Simulation summary

| Crystal | System | Theory | Bader charge of the reacting W atom at the transition state [e] | Bader charge of the reacting C atom at the transition state [e] | Bader charge of the reacting H atom at the transition state [e] |
|---|---|---|---|---|---|
| bare W(110) slab | reaction Ru(EtCp)2 → C14H17Ru* + H* (by C-H scission; Ru(EtCp)2 = bis(ethylcyclopentadienyl)ruthenium) at a full inhibitor layer of acetic acid (bound by AcOH → C2H3O2* + ½ H2; 7.4 per nm²), less one molecule per cell,, supercell area of 1.48 nm² | r2SCAN+rVV10 | 0.34 | -0.22 | -0.21 |